Calculated properties

r2SCAN+rVV10 run on Rb2KOBr in P4/mmm, #123 finished: splitting of the top two valence bands = 0.00 eV
r2SCAN+U run on Ca2CoSbO6 in P21/m, #11 finished: C44 = 102 GPa, C55 = 70.2 GPa, C66 = 85.4 GPa, C15 = 0.7 GPa, C25 = -4.7 GPa, C35 = -0.5 GPa
r2SCAN+rVV10 run on C4H8Cl2CoO2 in C2/c, #15 finished: ⟨μ_spin(Co)⟩ including induced moments = 3 μ_B
r2SCAN run on La2VN3 in Immm finished: mean atoms-in-molecules (AIM) basin volume for La = 19.0 Å3, mean atoms-in-molecules (AIM) basin volume for V = 11.7 Å3, mean atoms-in-molecules (AIM) basin volume for N = 14.0 Å3
r2SCAN run on La3Mg7Pd4 in C2/m, #12 finished: average Bader charge of La = 1.30 e, average Bader charge of Mg = 1.13 e, average Bader charge of Pd = -2.96 e
r2SCAN+rVV10 run on Ac3As2Se in Immm, #71 finished: main component Vzz of the EFG tensor at As = -0.71 ×10²¹ V/m², arsenic electric field gradient (EFG) asymmetry parameter = 0.94, unsigned quadrupole coupling constant (QCC) of As = 5.33 MHz, highest As NQR frequency = 3.04 MHz, main component Vzz of the EFG tensor at Se = 1.17 ×10²¹ V/m², selenium electric field gradient (EFG) asymmetry parameter = 0.94
r2SCAN run on Ca4Mg3Au in P4/mmm finished: volume per atom = 29.0 A^3/atom
r2SCAN run on CaMg3Pd4 in P4/mmm, #123 finished: R at λ = 450 nm = 58 %, R at λ = 550 nm = 62 %, R at λ = 633 nm = 64 %, R at λ = 650 nm = 65 %
GW (G0W0@r2SCAN) run on ordered Hf0.25Zr0.75O2 in I-42m, #121 finished: calculated band gap Eg = 6.23 eV
r2SCAN run on Ca3PtAl3Sn2 in P-62m, #189 finished: density of states at the Fermi level with spin-orbit coupling = 0.31 per eV per atom
r2SCAN run on La2Co4InGe3 in P-4m2, #115 finished: La 5d contribution to N(EF) in states per eV per La atom = 0.65, La 4f contribution to N(EF) in states per eV per La atom = 0.093, Co 3d contribution to N(EF) in states per eV per Co atom = 0.55, In 5s contribution to N(EF) in states per eV per In atom = 0.056, In 5p contribution to N(EF) in states per eV per In atom = 0.26, Ge 4s contribution to N(EF) in states per eV per Ge atom = 0.038
r2SCAN + spin-orbit coupling run on Ta3I7 in Cmce, #64 finished: spin-splitting energy ΔE (VB) = 0.00 meV, spin-splitting coefficient αVB = 0.00 eV Å, conduction-band spin splitting Δc = 0.00 meV, spin-splitting coefficient α for conduction electrons = 0.00 eV Å
r2SCAN run on TiMnNi2Pt2Al2 in P-4m2 finished: platinum 5d occupation number per atom = 9.0, EF-referenced center of mass of the occupied Pt 5d partial DOS = -4.58 eV, aluminum 3p occupation number per atom = 2.6, EF-referenced center of mass of the occupied Al 3p partial DOS = -4.10 eV
r2SCAN+rVV10 run on C14H13NO7 in P21, #4 finished: enthalpy of formation = -0.29 eV/atom
r2SCAN run on CaAu2 in P6/mmm, #191 finished: Ca 3d contribution to N(EF) in states per eV per Ca atom = 0.26, Au 5d contribution to N(EF) in states per eV per Au atom = 0.048
r2SCAN run on Au8Zn3Ga2 in Cmmm, #65 finished: density of states at the Fermi level with spin-orbit coupling = 0.28 per eV per atom